La2Cu2In in P4/mbm; PET-OMat-S (machine-learned potential); E_f -0.34 eV/atom
BaPbSr2Hf4O12 in P4/mmm; r²SCAN; E_f -3.51 eV/atom
ordered Mg0.25Zn0.75SiN2 in R-3m; PBEsol (remark: doubtful: it includes the strain energy of another functional's geometry); E_f -0.87 eV/atom
Cd3ZnTeSe3 in R3m; PBE; E_f -0.58 eV/atom